Hf2NbSi8Ti (Pmm2), keeping the TiTa2NbSi8 lattice
functional: DFT (r2SCAN)
average distance from each atom to its closest neighbor: 2.497 Å
mean distance d_avg of the 10 nearest atoms from the Hf site: 2.729 Å

MoSi2-type AlAu2, keeping the MnAu2 lattice
functional: DFT (PBEsol)
average distance from each atom to its closest neighbor: 2.722 Å
mean distance d_avg of the 10 nearest atoms from the Al site: 2.768 Å

C3Hf4N5Zr4 (Cm), +5.4% shear deformation between [100] and [010]
functional: DFT (PBEsol)
average distance from each atom to its closest neighbor: 2.221 Å
shortest C nearest-neighbour distance: 2.217 Å
distance from C to its farthest first-shell neighbor: 2.370 Å

ordered RuGe0.5Si0.5 (P2_1), keeping the Co2GeSi lattice
functional: DFT (PBE)
average distance from each atom to its closest neighbor: 2.344 Å
mean distance d_avg of the 13 nearest atoms from the Ru site: 2.594 Å

ordered InP0.25As0.25Sb0.5 (R3m), +3% shear deformation between [1-100] and [0001]
functional: DFT (PBEsol)
average distance from each atom to its closest neighbor: 2.666 Å
shortest P nearest-neighbour distance: 2.544 Å
distance from P to its farthest first-shell neighbor: 2.651 Å

Li2VBiO6 (R3), on the lattice of Li2NbBiO6
functional: DFT (PBEsol)
average distance from each atom to its closest neighbor: 1.947 Å
mean distance d_avg of the 6 nearest atoms from the V site: 1.922 Å

ordered Ga0.5Al0.5P0.5Sb0.5 (P3m1), keeping the GaAlAsSb lattice
functional: DFT (PBE)
average distance from each atom to its closest neighbor: 2.528 Å
mean distance d_avg of the 4 nearest atoms from the P site: 2.517 Å

MgO3Zn2 (R3), +2.4% (0001) biaxial strain, out-of-plane dimension fixed
functional: DFT (PBEsol)
average distance from each atom to its closest neighbor: 2.005 Å
shortest Mg nearest-neighbour distance: 2.001 Å
distance from Mg to its farthest first-shell neighbor: 2.016 Å

Hf2NSe (Pmm2), keeping the Hf2NS lattice
functional: DFT (PBE)
average distance from each atom to its closest neighbor: 2.397 Å
mean distance d_avg of the 6 nearest atoms from the Se site: 2.612 Å

alpha-GeTe (R3m), +1.6% biaxial strain in the (11-20) plane, other dimensions held
functional: DFT (PBEsol)
average distance from each atom to its closest neighbor: 2.834 Å
shortest Ge nearest-neighbour distance: 2.834 Å
distance from Ge to its farthest first-shell neighbor: 3.213 Å

ordered GaAs0.75Sb0.25 (Amm2), keeping the Ga4P3Sb lattice
functional: DFT (PBEsol)
average distance from each atom to its closest neighbor: 2.405 Å
mean distance d_avg of the 4 nearest atoms from the As site: 2.404 Å

Nb2ReTa (P2/m), keeping the Nb2VRe lattice
functional: DFT (PBEsol)
average distance from each atom to its closest neighbor: 2.682 Å
mean distance d_avg of the 8 nearest atoms from the Ta site: 2.728 Å

Co3RuSi4 (R3), +1% [1-100] uniaxial strain, lateral dimensions fixed
functional: DFT (PBEsol)
average distance from each atom to its closest neighbor: 2.311 Å
shortest Ru nearest-neighbour distance: 2.366 Å
distance from Ru to its farthest first-shell neighbor: 2.808 Å

Fe3CoPt8 (P2/m), on the lattice of Fe3CoNi8
functional: DFT-LDA
remark: doubtful
average distance from each atom to its closest neighbor: 2.377 Å
mean distance d_avg of the 12 nearest atoms from the Pt site: 2.443 Å

ordered NaAgSe0.25S0.25Te0.5 (I4mm), +3.6% (001) biaxial strain, out-of-plane dimension fixed
functional: DFT (r2SCAN)
average distance from each atom to its closest neighbor: 2.897 Å
shortest Ag nearest-neighbour distance: 2.735 Å
distance from Ag to its farthest first-shell neighbor: 3.275 Å

cinnabar-type mercury selenide, keeping the HgS lattice
functional: PBE+D3(BJ)
average distance from each atom to its closest neighbor: 2.569 Å
mean distance d_avg of the 2 nearest atoms from the Se site: 2.569 Å

Nb3TiN4 (P-6m2), on the lattice of Nb3VN4
functional: DFT (PBE)
average distance from each atom to its closest neighbor: 2.190 Å
mean distance d_avg of the 6 nearest atoms from the Ti site: 2.168 Å

ordered In0.5Al0.5P (P-4m2), -1.5% (001) biaxial strain, out-of-plane dimension fixed
functional: DFT (PBEsol)
average distance from each atom to its closest neighbor: 2.396 Å
shortest Al nearest-neighbour distance: 2.360 Å
distance from Al to its farthest first-shell neighbor: 2.360 Å

Hf2O8SiZr (Cmmm), keeping the Hf2ZrTiO8 lattice
functional: DFT (r2SCAN)
average distance from each atom to its closest neighbor: 1.963 Å
mean distance d_avg of the 6 nearest atoms from the Si site: 1.876 Å

Re2S3Se3W, 2D sheet, ε_biax = -1% in plane
functional: DFT (PBEsol)
average distance from each atom to its closest neighbor: 2.414 Å
separation of the outermost nuclei along the surface normal: 3.475 Å
shortest W nearest-neighbour distance: 2.415 Å
distance from W to its farthest first-shell neighbor: 2.547 Å

LuYO2F2 (R3m), on the lattice of SmYO2F2
functional: DFT (PBEsol)
average distance from each atom to its closest neighbor: 2.310 Å
mean distance d_avg of the 8 nearest atoms from the Lu site: 2.358 Å

stannous sulfate, 2D sheet, ε_biax = -1% in plane
functional: DFT (PBEsol)
average distance from each atom to its closest neighbor: 1.602 Å
separation of the outermost nuclei along the surface normal: 4.916 Å
shortest Sn nearest-neighbour distance: 2.173 Å
distance from Sn to its farthest first-shell neighbor: 2.184 Å

GdNi5 (P6/mmm), +3% [11-20] uniaxial strain, lateral dimensions fixed
functional: DFT (PBEsol)
average distance from each atom to its closest neighbor: 2.467 Å
shortest Ni nearest-neighbour distance: 2.392 Å
distance from Ni to its farthest first-shell neighbor: 2.485 Å

ordered Sn0.5Si2Ge1.5C (Cm), +2% [001] uniaxial strain, lateral dimensions fixed
functional: DFT (PBE)
average distance from each atom to its closest neighbor: 2.121 Å
shortest Sn nearest-neighbour distance: 2.255 Å
distance from Sn to its farthest first-shell neighbor: 2.255 Å

CuAu-ordered GaP0.5As0.5, +1% (001) biaxial strain, out-of-plane dimension fixed
functional: DFT (PBE)
average distance from each atom to its closest neighbor: 2.437 Å
shortest P nearest-neighbour distance: 2.422 Å
distance from P to its farthest first-shell neighbor: 2.422 Å

zirconium nitride (Fm-3m), keeping the TiN lattice
functional: DFT (PBEsol)
average distance from each atom to its closest neighbor: 2.102 Å
mean distance d_avg of the 6 nearest atoms from the Zr site: 2.102 Å

InAs (P63mc), on the lattice of InP
functional: DFT-LDA
average distance from each atom to its closest neighbor: 2.520 Å
mean distance d_avg of the 4 nearest atoms from the As site: 2.521 Å

Li2N2Sn (P-3m1), +3.38% shear deformation between [0001] and [1-100]
functional: DFT (PBEsol)
average distance from each atom to its closest neighbor: 2.078 Å
shortest Sn nearest-neighbour distance: 2.237 Å
distance from Sn to its farthest first-shell neighbor: 2.273 Å

α-quartz SiO2 (P3221), +2.4% uniaxial strain along [0001], other dimensions held
functional: DFT (PBEsol)
average distance from each atom to its closest neighbor: 1.621 Å
shortest Si nearest-neighbour distance: 1.621 Å
distance from Si to its farthest first-shell neighbor: 1.625 Å

BePr3PS4 (P-43m), on the lattice of BePr3PSe4
functional: DFT (PBEsol)
average distance from each atom to its closest neighbor: 2.507 Å
mean distance between the S site and its first-shell neighbors: 2.152 Å

nickel fluoride (P4_2/mnm), keeping the VF2 lattice
functional: DFT (PBE)
average distance from each atom to its closest neighbor: 2.101 Å
mean distance d_avg of the 6 nearest atoms from the Ni site: 2.103 Å

AuCu3Ge4 (P2/m), keeping the AuCu3Sn4 lattice
functional: DFT (PBEsol)
average distance from each atom to its closest neighbor: 2.610 Å
mean distance d_avg of the 6 nearest atoms from the Ge site: 2.735 Å